First-principles data

Compound & Case & Method & Remark & Result \\
\hline
OSiMe3- and OH-terminated amorphous SiO$_{2}$ (2.1 and 2.1 per nm², respectively) & C atom (in C4H8O; bonded to 3 H and C) of reacted butanal (turned into C5H11O (with CH3 from the slab, on Si)), coverage = 0.69/nm2 & r²SCAN on r²SCAN+rVV10 geometries & one small patch, and a learned potential made the glass; the surface is metastable, as it has a lower form; other products may be lower & ground-state QTAIM charge of C 0.00 e; final-state Bader charge of C, including the core-hole charge -1.11 e; Bader electrons gained by the adsorbate upon core-hole creation (overestimates the charge transfer) 0.10 \\
OH-terminated amorphous HfO$_{2}$ (6.7 OH nm⁻²) & C atom (bonded to 3 H and N; one of 6 alike) of intact adsorbed Al(NMe2)3, coverage = 0.84/nm2 & r²SCAN on r²SCAN+rVV10 geometries & one small patch, and a learned potential made the glass; at best metastable, as a reacted form is lower & ground-state QTAIM charge of C 0.25 e; final-state Bader charge of C, including the core-hole charge -0.79 e; Bader electrons gained by the adsorbate upon core-hole creation (overestimates the charge transfer) 0.11; max–min spread in initial-state C 1s chemical shifts among like atoms 0.17 eV \\